Computed values

We ran HSE06-D3(BJ)//r2SCAN+rVV10 on the etch step *InBr2 + Br2(g) → *InBr2-Br + Br (on 1 As), where Br is shared with In (Br2 splitting its Br-Br bond; once the site has reacted with 2 Br2) on bare InAs(110) (1.57 nm² cell) (remark: not checked against measurements; a higher saddle may lie on the way; a lower path may exist; the saddle covers only a later part of the step; the saddle may be that of another motion) and found that its activation barrier (from the start of the path) is 0.45 eV and its transition-state energy (relative to the separated reactants) is -1.13 eV. We ran HSE06-D3(BJ)//r2SCAN+rVV10 on the reaction NH3(g) + CH3* → NH2* + CH4(g) (exchange with a surface group; the molecule's H atom bonds to the surface group's C atom, and the rest of the molecule stays on the surface) at a surface Sc atom next to N on otherwise unpassivated GaN(10-10) surface (H on an adjacent N, 1.32 nm² surface cell) (remark: not checked against measurements) and found that its activation barrier (from the adsorbed state) is 0.54 eV, its transition-state energy (relative to the separated reactants) is -1.19 eV and its reverse barrier (from the adsorbed products) is 1.04 eV.